DFT results

HSE06 with spin–orbit coupling run on BaCaSb2Zn (Cmc2_1, no. 36), mobile electrons finished: Seebeck coefficient at 300 K (doping 1e+18 per cm³) = -370 μV/K, Seebeck coefficient at 300 K (doping 1e+19 per cm³) = -183 μV/K, Seebeck coefficient at 300 K (doping 1e+20 per cm³) = -55 μV/K
r2SCAN run on AgAlSSe (I2_12_12_1, no. 24) finished: mean longitudinal polar phonon = 35 meV
r²SCAN with spin–orbit coupling run on monoclinic Pt3Si, p-type carriers (remark: The undoped crystal's own electrons and holes change the coefficient by 10 μV/K or more up to 10²¹ per cm³ at 300 K, up to 10²¹ at 600 K and up to 10²¹ at 900 K, and the second set's often at heavier doping and lower temperature too. Those values hang on the overlap, and on giving electrons and holes the same relaxation time) finished: Seebeck coefficient at 900 K (doping 1e+18 per cm³) = 9 μV/K, Seebeck coefficient at 900 K (doping 1e+19 per cm³) = 10 μV/K, Seebeck coefficient at 900 K (doping 1e+20 per cm³) = 13 μV/K, Seebeck coefficient at 900 K (doping 1e+21 per cm³) = 41 μV/K
HSE06 with spin–orbit coupling run on Ag2MgSnS4 (I-4), holes finished: Seebeck coefficient at 300 K (doping 1e+18 per cm³) = 545 μV/K, Seebeck coefficient at 300 K (doping 1e+19 per cm³) = 351 μV/K, Seebeck coefficient at 300 K (doping 1e+20 per cm³) = 188 μV/K, Seebeck coefficient at 300 K (doping 1e+21 per cm³) = 79 μV/K